Calculated properties

When GaGeBi₂ (Fm3̄m) is calculated with r²SCAN (remark: doubtful), the N(E) within ~0.2 eV of E_F is 0.594 states/eV per atom and the average v_F is 10.05 10⁵ m/s. When Zr₃PtNiAgAl₃ (P6̄) is calculated with MS2, the N(E) within ~0.2 eV of E_F is 0.601 states/eV per atom. We ran r2SCAN+rVV10 on V₂Mn₃CoPb₂ (R3m) (remark: doubtful: the average over energy may be far from the value at the Fermi level itself, and can even change the other way) and found that its N(E) within ~0.2 eV of E_F is 0.506 states/eV per atom. When TiW₂Al₆ (C222) (at 9 GPa) is calculated with SOGGA, the N(E) within ~0.2 eV of E_F is 0.766 states/eV per atom. We ran HSE on V₅Ge (Cmmm) and found that its N(E) within ~0.2 eV of E_F is 0.449 states/eV per atom. When Hf2PtNi (P21/m) is calculated with r²SCAN, the N(E) within ~0.2 eV of E_F is 0.527 states/eV per atom. We ran MS2 on SrPtGa2Pb (I4mm) (at 10 GPa) and found that its N(E) within ~0.2 eV of E_F is 0.349 states/eV per atom. When TiSn2S2Te2Se2 (C2/m) (-1% biaxial strain in the (100) plane) is calculated with HSE06+D3(BJ) (remark: doubtful), the N(E) within ~0.2 eV of E_F is 0.154 states/eV per atom. We ran r²SCAN on NbSnPtTe6 (R3) and found that its N(E) within ~0.2 eV of E_F is 0.438 states/eV per atom. When NbIr₂Cu₃Al₂ (P3m1) is calculated with r²SCAN, the N(E) within ~0.2 eV of E_F is 0.492 states/eV per atom. We ran MVS on ZrMnZn₃Hg (R3m) (+2.4% [0001] uniaxial strain, lateral dimensions fixed) and found that its N(E) within ~0.2 eV of E_F is 0.605 states/eV per atom, its spin polarization ratio near the Fermi energy is -21.29 % and its largest local spin magnetic moment μ_spin is 3.787 Bohr magnetons. When NiSi2 (Fm-3m) (-0.75% biaxial strain in the (001) plane) is calculated with WC, the N(E) within ~0.2 eV of E_F is 0.295 states/eV per atom, the average v_F is 6.706 10⁵ m/s, the strain energy per atom is 0.622 meV atom⁻¹ and the direction-averaged in-plane stress σ_ip (positive for tension) is -1.034 GPa. When MnFe₄Co₂Pt (I4/mmm) (same cell size and shape as MnFe₄Co₂Ni) is calculated with HSE, the N(E) within ~0.2 eV of E_F is 0.305 states/eV per atom, the spin polarization ratio near the Fermi energy is -30.75 % and the largest local spin magnetic moment μ_spin is 3.351 Bohr magnetons. When HfFeNiSi₂ (Cccm) is calculated with LDA, the N(E) within ~0.2 eV of E_F is 0.558 states/eV per atom. When RbGeO (I4/mmm) is calculated with vdW-DF2, the N(E) within ~0.2 eV of E_F is 0.193 states/eV per atom. When YAgPb (P63/mmc) is calculated with rev-vdW-DF2, the N(E) within ~0.2 eV of E_F is 0.624 states/eV per atom.